{"formula": "CoPtPd2Si4", "sg": "Pm", "case": "+2% uniaxial strain along [010]", "xc": "MACE-MPA-0 (machine-learned potential)", "cell volume per atom [Å³ per atom]": 14.2}
{"formula": "HfZrI8", "sg": "P2", "xc": "DFT-PBE", "hole effective mass (harmonic mean over directions) [m0]": 0.654}
{"formula": "MgZn4Se3Te2", "sg": "R3m", "case": "on the lattice of MgCd4Se3Te2", "xc": "SCAN", "calculated E_g (direct) [eV]": 0.625}
{"formula": "Y5AlP6", "sg": "P-6m2", "xc": "DFT-PBEsol", "E_f [eV per atom]": -1.12}
{"formula": "Co4Cu3Al7", "sg": "P3m1", "xc": "DFT-PBE", "cell volume per atom [Å³ per atom]": 13.2}
{"formula": "strontium hafnium oxide", "sg": "Imma", "xc": "PW91", "remark": "doubtful: it includes the strain energy of another functional's geometry", "relative energy vs. the I4/mcm polymorph [meV/atom]": -3.45}
{"formula": "Ga6P3As2Sb", "sg": "Cm", "xc": "DFT-PBEsol", "a [Å]": 13.20, "cell parameter along the b axis [Å]": 3.977, "lattice parameter c [Å]": 11.24, "ρ [g/cm3]": 4.872, "mean nearest-neighbour (NN) spacing [Å]": 2.394, "angle β between the conventional lattice vectors a and c [°]": 115.3}
{"formula": "yttrium orthotantalate", "sg": "C2/m", "xc": "MACE-MPA-0+D3(BJ) (machine-learned potential)", "wavenumber of the lowest-lying optical phonon at the Brillouin zone centre (negative if imaginary) [cm-1]": 40.49}
{"formula": "SnGe2Se3", "sg": "Cm", "case": "-1.6% biaxial strain in the (001) plane", "xc": "DFT-PBE", "E_strain [meV/atom]": 2.632, "mean in-plane normal stress in the tension-positive convention [GPa]": -0.986}
{"formula": "thortveitite-type indium digermanate", "sg": "C2/m", "case": "+1.2% biaxial strain in the (010) plane", "xc": "PBE+D3", "electron effective mass m* [m0]": 0.21}
{"formula": "LaOs2Si2", "sg": "I4/mmm", "xc": "DFT-PBE", "density of states N(E) averaged over approximately E_F ± 0.2 eV [states/eV per atom]": 0.517, "direction-averaged ω_p [eV]": 4.175, "unscreened plasma energy in the basal plane [eV]": 3.439, "Drude ħω_p (c-axis component) [eV]": 5.352, "directionally averaged resistivity–mean free path product [10⁻¹⁶ Ω m²]": 14.98, "basal-plane ρλ [10⁻¹⁶ Ω m²]": 20.56}
{"formula": "TiSi3C4", "sg": "P3m1", "xc": "GFN1-xTB (tight binding)", "Debye temperature (elastic) [K]": 768.3}